- AgAlTeSe [I2₁2₁2₁]: r2SCAN+rVV10 band gap pressure coefficient 37.1 meV/GPa, theoretical dE_g/d ln V -1.99 eV, theoretical volume deformation potential of the minimum direct band gap -1.99 eV, B 53.5 GPa
- Bi₁₀Mo₃O₂₄ [C2]: DFT-r2SCAN band gap pressure coefficient -57.9 meV/GPa, theoretical dE_g/d ln V 3.52 eV, theoretical volume deformation potential of the minimum direct band gap 3.61 eV, B 60.8 GPa
- LaBi₃Se₆ [P2₁/m]: r2SCAN+rVV10 band gap pressure coefficient -1.3 meV/GPa, theoretical dE_g/d ln V 0.05 eV, theoretical volume deformation potential of the minimum direct band gap -0.95 eV, B 39.2 GPa
- Ca₃ZnO₄ [Pmn2₁]: DFT-r2SCAN band gap pressure coefficient 17.5 meV/GPa, theoretical dE_g/d ln V -1.66 eV, theoretical volume deformation potential of the minimum direct band gap -4.00 eV, B 94.7 GPa
- Al₂SnTe [I-42d]: r2SCAN+rVV10 band gap pressure coefficient -18.3 meV/GPa, theoretical dE_g/d ln V 0.88 eV, theoretical volume deformation potential of the minimum direct band gap 1.08 eV, B 48.4 GPa
- NaSmSe2 [R-3m]: r2SCAN+rVV10 (remark: 4f levels left out) band gap pressure coefficient -53.4 meV/GPa, theoretical dE_g/d ln V 2.21 eV, theoretical volume deformation potential of the minimum direct band gap 1.28 eV, B 41.3 GPa
- ZnGeF₄ [P-1]: r2SCAN+rVV10 band gap pressure coefficient -79.1 meV/GPa, theoretical dE_g/d ln V 2.21 eV, theoretical volume deformation potential of the minimum direct band gap 2.21 eV, B 28.0 GPa
- Ba₃Sn₂P₄ [P2₁/c]: r2SCAN+rVV10 band gap pressure coefficient -24.8 meV/GPa, theoretical dE_g/d ln V 1.06 eV, theoretical volume deformation potential of the minimum direct band gap 1.68 eV, B 42.8 GPa